Cu2NaAsS4 (I-42m, no. 121) | HSE06+D3 | formation energy: -0.47 eV/atom
Al7RbO2N6 (I-4m2, no. 119) | r²SCAN+rVV10 | formation energy: -1.89 eV/atom
nickel cobalt gallium oxide Ni4Co4Ga3O16 (P-4m2, no. 115) | r²SCAN | net magnetic moment: 0.00 μB/atom
double perovskite lanthanum cobalt manganite (P21/c, no. 14), ion: Cu, by: interstitial, directions: 1 | HSE06 (on a learned potential's structures, which DFT didn't relax again where its forces were small, with any size correction from that potential's own relaxations, and in HSE06's lattice) | migration barrier for interstitial Cu along the easiest path, by HSE06: 0.65 eV
niobium gold carbide Nb2AuC (Cmcm, no. 63) | r²SCAN | density: 11.17 g/cm³ | energy above competing phases: -42 meV/atom | cohesive energy: 6.49 eV/atom | states at Fermi level: 0.49 per eV per atom
Hf3TeS (P4/nmm, no. 129), (001) facet | r²SCAN+D4 | work function: 3.98 eV
lutetium magnesium hafnium oxide Lu2MgHfO6 (R-3, no. 148) | r²SCAN | volume: 12.5 Å³/atom
Ir4CdBa3K8O16 (C2, no. 5) | r²SCANh | volume: 17.5 Å³/atom